DFT results

TaMoC2 (Imm2, orthorhombic) by revPBE → N(E) within ~0.4 eV of EF 0.527 states/eV per atom
HfSi2N4 (Cc, monoclinic) by PET-OMat-S (machine-learned potential) → V/N 10.8 Å^3/atom
beta-Si3N4 (P63/m), neutral H interstitial, 28-atom cell by r2SCAN+rVV10 → calculated largest spacing between adjacent energy levels near the Fermi level 4.491 eV, calculated HOMO-LUMO energy gap ΔEHL 0.000 eV [measured: undoped Si3N4 (amorphous): band gap = 5.0 eV (approximate value)]
Nb2CN(100) (Imm2, orthorhombic), 6.0 Å film by PET-OMAD-S (machine-learned potential) → surface energy per unit area 3.08 J m⁻²